First-principles data

tantalum tungsten molybdenum selenide (TaW2MoSe8) (space group P-6m2, No. 187), neutral molybdenum antisite on the selenium site (MoSe) (site 2 of 4), 36-atom host supercell, chemical potentials taken from the elemental phases by r2SCAN+rVV10 -> defect formation enthalpy ΔHf 5.16 eV
IrIn5 (space group I4/mcm), neutral In vacancy (9-fold site), 24-atom cell, Ir-rich by LDA (remark: doubtful: it includes the strain energy of another functional's geometry) -> defect formation enthalpy ΔHf 0.56 eV
vanadium chromium germanide (V6CrGe) (space group Pm-3, No. 200), neutral vanadium antisite on the chromium site, 32-atom host supercell, chemical potentials taken from the elemental phases by HSE06 (remark: doubtful: it includes the strain energy of another functional's geometry) -> defect formation enthalpy ΔHf -1.14 eV
GeSi2 (space group Amm2, No. 38), neutral germanium vacancy (VGe) (next to 1 Ge and 3 Si), 36-atom supercell, Ge-rich conditions by vdW-DF-cx (remark: doubtful: it includes the strain energy of another functional's geometry) -> defect formation enthalpy ΔHf 3.29 eV
Sn4GeSi3 (space group R3m, No. 160), neutral silicon vacancy (VSi) (next to 3 Si and 1 Sn), 32-atom host supercell, chemical potentials taken from the elemental phases by PBEsol -> defect formation enthalpy ΔHf -0.75 eV
cesium strontium niobium oxide (CsSr2Nb3O10) (space group P4/mmm, No. 123), neutral strontium vacancy (VSr), 32-atom host supercell, chemical potentials taken from the elemental phases by r2SCAN -> defect formation enthalpy ΔHf 10.03 eV
Hf3TiSe4Te4 (space group P3m1), neutral Hf-on-Te antisite (site 4 of 4), 36-atom cell, from the pure elements by rVV10 -> defect formation enthalpy ΔHf 3.28 eV
Pt4SSe6Te (space group Cm), neutral Pt vacancy (site 3 of 4), 24-atom cell, from the pure elements by r2SCAN (remark: doubtful: it includes the strain energy of another functional's geometry) -> defect formation enthalpy ΔHf 3.33 eV
sodium beryllium arsenide (NaBe4As3) (space group R-3m, No. 166), neutral beryllium vacancy (VBe) (4-fold site), 32-atom host supercell, chemical potentials taken from the elemental phases by SCAN (remark: doubtful) -> defect formation enthalpy ΔHf 0.36 eV
Y8PSe4S3 (space group R-3m), neutral Se interstitial, 32-atom cell, from the pure elements by MACE-MPA-0 (machine-learned potential) -> defect formation enthalpy ΔHf 2.47 eV
tantalum niobium phosphide (TaNb3P4) (space group Cm, No. 8), neutral tantalum antisite on the niobium site (TaNb) (site 2 of 3), 24-atom host supercell, chemical potentials taken from the elemental phases by r2SCAN -> defect formation enthalpy ΔHf 0.18 eV
Hf2CrN3 (space group Immm), neutral H interstitial, 30-atom cell, from the pure elements by SevenNet-l3i5 (machine-learned potential) -> defect formation enthalpy ΔHf 0.58 eV
tin platinum sulfide (SnPtS4) (space group P3m1, No. 156), neutral tin antisite on the platinum site (SnPt), 24-atom host supercell, chemical potentials taken from the elemental phases by rev-vdW-DF2 -> defect formation enthalpy ΔHf -0.36 eV
Pt13Ag3 intermetallic (space group P-6m2, No. 187), neutral silver vacancy (VAg) (site 1 of 2), 48-atom supercell, Pt-rich conditions by PET-OMAD-S (machine-learned potential) -> defect formation enthalpy ΔHf 1.20 eV
Nb5Ru3 intermetallic (space group P4/mmm, No. 123), neutral niobium antisite on the ruthenium site (NbRu) (site 2 of 2), 32-atom supercell, Ru-rich conditions by HSE06 (remark: doubtful: it includes the strain energy of another functional's geometry) -> defect formation enthalpy ΔHf -0.30 eV
zinc tungsten fluoride (ZnWF6) (space group R-3, No. 148), neutral zinc vacancy (VZn), 32-atom host supercell, chemical potentials taken from the elemental phases by WC -> defect formation enthalpy ΔHf -1.23 eV
Hf6SiBi2 (space group P31m, No. 157), neutral bismuth vacancy (VBi), 27-atom host supercell, chemical potentials taken from the elemental phases by r2SCAN -> defect formation enthalpy ΔHf 3.16 eV
LaYRu2Zn intermetallic (space group Imm2, No. 44), neutral ruthenium antisite on the lanthanum site (RuLa), 30-atom host supercell, chemical potentials taken from the elemental phases by BEEF-vdW (remark: doubtful: it includes the strain energy of another functional's geometry) -> defect formation enthalpy ΔHf 2.62 eV
In4Al3Sb7 (space group Cm), neutral Al vacancy (site 3 of 3), 42-atom cell, from the pure elements by PBEsol (remark: doubtful) -> defect formation enthalpy ΔHf 1.98 eV
Sc2Hf3NbN6 (space group C2/m), neutral Sc-on-Hf antisite (site 2 of 2), 36-atom cell, from the pure elements by vdW-DF2 (remark: doubtful: it includes the strain energy of another functional's geometry) -> defect formation enthalpy ΔHf -0.95 eV
ZrCuGa intermetallic (space group F-43m, No. 216), neutral zirconium antisite on the gallium site (ZrGa), 48-atom host supercell, chemical potentials taken from the elemental phases by r2SCAN -> defect formation enthalpy ΔHf 4.09 eV
ScAcTeO6 (space group P312, No. 149), neutral native scandium interstitial (Sc_i), 27-atom host supercell, chemical potentials taken from the elemental phases by r2SCAN -> defect formation enthalpy ΔHf -2.48 eV
Mg8Pd2Sn3 intermetallic (space group Cmmm, No. 65), neutral magnesium vacancy (VMg) (9-fold site), 26-atom host supercell, chemical potentials taken from the elemental phases by PET-OMat-S (machine-learned potential) -> defect formation enthalpy ΔHf 0.59 eV
AlIn7P4As4 (space group Cmm2, No. 35), neutral phosphorus antisite on the arsenic site (PAs) (next to 4 In), 32-atom host supercell, chemical potentials taken from the elemental phases by PBEsol -> defect formation enthalpy ΔHf -0.05 eV
zirconium gold tin carbide (Zr4AuSnC2) (space group P-6m2, No. 187), neutral carbon vacancy (VC), 32-atom host supercell, chemical potentials taken from the elemental phases by PBEsol -> defect formation enthalpy ΔHf 2.70 eV
cesium calcium hydride (Cs2CaH4) (space group I4/mmm, No. 139), neutral native calcium interstitial (Ca_i), 35-atom host supercell, chemical potentials taken from the elemental phases by PBEsol -> defect formation enthalpy ΔHf 2.17 eV
strontium tantalum titanium oxide (Sr3TaTi2O9) (space group P-3m1, No. 164), neutral strontium vacancy (VSr) (site 2 of 2), 30-atom host supercell, chemical potentials taken from the elemental phases by r2SCAN+D3(BJ)-ATM -> defect formation enthalpy ΔHf 4.04 eV
titanium tantalum oxide (TiTaO4) (space group P21/c, No. 14), neutral titanium vacancy (VTi), 36-atom host supercell, chemical potentials taken from the elemental phases by r2SCAN -> defect formation enthalpy ΔHf 3.49 eV
BaSr2Cu intermetallic (space group R3m, No. 160), neutral strontium antisite on the barium site (SrBa), 28-atom host supercell, chemical potentials taken from the elemental phases by PBEsol -> defect formation enthalpy ΔHf 0.02 eV
lithium scandium bismuth oxide (LiSc2BiO6) (space group R3, No. 146), neutral interstitial copper (Cu_i), 40-atom host supercell, chemical potentials taken from the elemental phases by MACE-MPA-0+D3(BJ) (machine-learned potential) (remark: doubtful) -> defect formation enthalpy ΔHf 0.19 eV
CaPtPdAl2 intermetallic (space group P4/nmm, No. 129), neutral calcium vacancy (VCa), 40-atom host supercell, chemical potentials taken from the elemental phases by OFR2 (remark: doubtful: it includes the strain energy of another functional's geometry) -> defect formation enthalpy ΔHf 3.17 eV
In8PAs6Sb (space group Fmm2, No. 42), neutral indium vacancy (VIn) (next to 3 As and 1 Sb), 32-atom host supercell, chemical potentials taken from the elemental phases by r2SCAN (remark: doubtful) -> defect formation enthalpy ΔHf 3.34 eV